Computed values

HfZr3O8 (P-1, #2) / the RPA on formation and cohesion (on r²SCAN's orbitals) / E_coh (RPA) 7.36 eV atom⁻¹